Au3 Ca3 Mg2 [P63/mcm, hexagonal] by r²SCAN -> field gradient Vzz (Au) 21.2 ×10²¹ V/m², field gradient's asymmetry (Au) 0.22, quadrupole coupling size (Au) 281 MHz, highest NQR line (Au) 142 MHz
marcasite-type PtBi2 by r²SCAN+rVV10 -> field gradient Vzz (Pt) -0.84 ×10²¹ V/m², field gradient's asymmetry (Pt) 0.06
Ag1 Pd4 Pt1 [Fddd, orthorhombic] by r²SCAN -> field gradient Vzz (Pt) -4.18 ×10²¹ V/m², field gradient's asymmetry (Pt) 0.07
Be1 Hg1 Te2 [Pna21, orthorhombic] by r²SCAN+rVV10 -> field gradient Vzz (Hg) 3.84 ×10²¹ V/m², field gradient's asymmetry (Hg) 0.57, quadrupole coupling size (Hg) 35.9 MHz, highest NQR line (Hg) 18.9 MHz
Ge2 Ir1 Zr1 [Immm, orthorhombic] by r²SCAN -> field gradient Vzz (Ir) 5.18 ×10²¹ V/m², field gradient's asymmetry (Ir) 0.85, quadrupole coupling size (Ir) 102 MHz, highest NQR line (Ir) 57.0 MHz
ScIr4Zn8 [I4/mmm] by r²SCAN -> field gradient Vzz (Ir) -27.4 ×10²¹ V/m², field gradient's asymmetry (Ir) 0.06
Ba1 Pt1 Rh1 Sn2 [P4/nmm, tetragonal] by r²SCAN -> field gradient Vzz (Rh) 1.47 ×10²¹ V/m²
Ge10 Ir4 Y5 [P4/mbm, tetragonal] by r²SCAN -> field gradient Vzz (Ir) -9.14 ×10²¹ V/m², field gradient's asymmetry (Ir) 0.81, quadrupole coupling size (Ir) 180 MHz, highest NQR line (Ir) 99.6 MHz
NdAuAl [Pnma] by r²SCAN -> field gradient Vzz (Au) 8.13 ×10²¹ V/m², field gradient's asymmetry (Au) 0.98, quadrupole coupling size (Au) 108 MHz, highest NQR line (Au) 61.8 MHz
Al1 Ir2 Li2 Mg3 [P-4m2, tetragonal] by r²SCAN -> field gradient Vzz (Ir) 3.49 ×10²¹ V/m², field gradient's asymmetry (Ir) 0.85, quadrupole coupling size (Ir) 68.9 MHz, highest NQR line (Ir) 38.4 MHz
Cl2 Pa2 Rb3 S5 [I4/mmm, tetragonal] by r²SCAN+rVV10 -> field gradient Vzz (Cl) 3.12 ×10²¹ V/m², field gradient's asymmetry (Cl) 0.00, quadrupole coupling size (Cl) 6.16 MHz, highest NQR line (Cl) 3.08 MHz
Pd2Cu2Au [C2/m] by r²SCAN -> field gradient Vzz (Au) 7.79 ×10²¹ V/m², field gradient's asymmetry (Au) 0.41, quadrupole coupling size (Au) 103 MHz, highest NQR line (Au) 53.0 MHz